Simulation summary

rev-vdW-DF2 run on Al(N(CH3)2)2(Me-amd) adsorbed on Al-terminated θ-CuAl2(001), Me-amd: N,N'-dimethylacetamidinate finished: d(Al_ads–Cu_surf), shortest = 2.59 Å, minimum Al(ads)-Al(surf) bond distance = 2.67 Å, d(N_ads–Al_surf), shortest = 1.96 Å, d(C_ads–Al_surf), shortest = 2.09 Å, max. Al-N bond length (adsorbate) = 1.97 Å, max. C-N bond length (adsorbate) = 1.55 Å
LAK on r2SCAN geometries run on InGaZnO4 (amorphous, quench rate = 3 K/ps), In atom (bonded to 6 O; 3.62 Å from the defect) at interstitial H (charge -1; as H on metal; nearest metals Zn at 1.7 Å, In at 1.8 Å, In at 2.8 Å, Ga at 3.3 Å and Zn at 3.5 Å) (remark: such values missed their lab check, which had only other elements; a learned potential made the glass; usually not the lowest form at this charge) finished: ¹¹⁵In NMR quadrupolar coupling parameter C_Q = -174 MHz
r2SCAN+rVV10//rev-vdW-DF2 run on SiI3CH2CHCH2 adsorbed on Si-terminated IrSi(011) (axes b < a < c) (remark: the same calculation in rev-vdW-DF2 missed its lab check) finished: adsorption energy, with more negative values meaning stronger binding = -1.96 eV, formation energy referenced to gas-phase CH4, SiH4, HI and H2 = -0.88 eV
HSE06-D3(BJ)//r2SCAN+rVV10 run on hydroxylated (-111) surface of monoclinic ZrO2, with 4.5 bridging OH groups per nm², reaction Ru(EtCp)2 → Ru(EtCp)* + EtCp* (Ru(EtCp)2 = bis(ethylcyclopentadienyl)ruthenium), supercell area of 1.33 nm² (remark: not checked against measurements) finished: final-state energy with products adsorbed, relative to reactants at infinite separation = 0.63 eV
HSE06 hybrid DFT run on ferroelectric orthorhombic hafnium oxide, V_O-mediated C_O diffusion, path: the lowest for long-range travel along one line, charge -2 (remark: a rival form or path lies close; not checked against measurements) finished: lowest principal value of the elastic dipole difference, saddle point minus orientation-averaged ground state (positive = expansive) = -9.3 eV, ΔP2 (ΔP1 ≤ ΔP2 ≤ ΔP3), principal values of the saddle-point elastic dipole minus the orientation-averaged ground-state dipole, positive = expansive = 6.1 eV, largest eigenvalue of ΔPij = Pij(saddle) − ⟨Pij(ground state)⟩ averaged over orientations (positive for lattice expansion) = 15.5 eV
ωB97M-V/SMD//B3LYP-D4 run on the first transition state in the aqueous cleavage of the Si-Ge bond of SiH(OH)2-GeH3 (a cluster model of SiGe) by HF, 3 further explicit waters, etchant at 1 mol/L, associative path; at this point: Si-F forms and 2 H transfers finished: WBI(Si–Ge_leaving) = 0.88, IAO net charge q(Si) of the central atom = 1.31 e, leaving-germanium IAO charge = 0.09 e, Wiberg bond order of the Si–F bond being formed = 0.34
HSE06 on r2SCAN+rVV10 geometries run on Pca21-phase HfO2 with yttrium on 6.25% of its cation sites, 1.56% of its O sites vacant to compensate and a further 1.56% vacant without compensation, at zero stress, one Hf30Y2O62 SQS realization, spatially uniform switching, roles of polar and spacer layers exchanged (remark: not checked against measurements) finished: activation barrier for ferroelectric switching = 60.0 meV per formula unit
r2SCAN ΔSCF on r2SCAN+rVV10 geometries run on clean Si(100)-p(2×2) surface with asymmetric dimers, Si atom (bonded to 2 Cl, and to 2 Si of the surface) of intact adsorbed SiCl2, coverage = 0.85/nm2 (remark: not checked against measurements; at best metastable, as a reacted form is lower) finished: Si 2p3/2 chemical shift referenced to the silicon atom bonded to 2 Cl in the free SiCl2 molecule = -3.13 eV, Si 2p3/2 CLS in the initial-state approximation, relative to Si bonded to 2 Cl in an isolated SiCl2 molecule = 0.07 eV, final-state component ΔE_final of the Si 2p3/2 shift from Si bonded to 2 Cl in SiCl2 gas = -3.20 eV